originally adsorbate-free Si(111) in the (2×2) adatom/rest-atom reconstruction, with 10.4 I nm⁻² added by adsorption, reaction 1/2 I2(g) → I(surface), in-plane supercell area: 1.53 nm2 / rev-vdW-DF2//r²SCAN+rVV10 (remark: r2SCAN+rVV10 missed its lab check on metals; a rebuilt layer, which a real surface needn't reach) / ΔEr averaged over coverage from 0 to this value -1.19 eV / average reaction energy from 7.8 per nm² to this coverage -0.08 eV
β-Si3N4 (P63/m, #176), substitutional K on the Si site (K_Si), net charge -3, off-centre K in the optimised geometry, akin to an interstitial with an adjacent vacancy / r²SCAN + T-matrix (remark: not checked against measurements; the defect's scattering is probably a little low; a charged defect's resonance can depend on the cell's size; this method makes the pure crystal's conductivity far too high; rough, as a distortion around the defect is nearly unstable) / frequency of the lowest phonon-scattering resonance, sharp or broad, determined from scattering phase shifts 3.0 THz
bare Cu(100) slab, Mo atom (in C5MoO5; bonded to 5 C, and to 4 Cu of the surface) of reacted Mo(CO)6 (split into C5MoO5 (on Cu) and CO (on Cu)), θ = 0.99 nm⁻² / RPBE ΔSCF on r²SCAN+rVV10 geometries (remark: not checked against measurements; other products may be lower; less sure for a transition metal in a compound) / Mo 3d5/2 core-level shift vs. Mo bonded to 6 C in gaseous molybdenum hexacarbonyl (adsorbate-free surface work function added) -2.34 eV
Σ3 (110) twist grain boundary in bcc Mo, boundary-normal tension at 0 K under lateral constraint, 39-site bicrystal (narrowest 2.7 Å across), GB-to-GB distance 15 Å, 450 eV cutoff energy, strain relative to the clean cell's length / r2SCAN (remark: not fully relaxed) / largest void radius at 21% strain (measured to the nearest nucleus) 2.6 Å / largest in-plane relative displacement of adjacent atoms at 21% strain 0.3 Å